Simulation summary

RPBE+D3(BJ) gives Al4As2PSb [Cm] (remark: doubtful: it includes the strain energy of another functional's geometry) an energy relative to the composition-weighted average of Al4As3Sb and Al4P3Sb in their Cm forms of 5.564 meV per atom.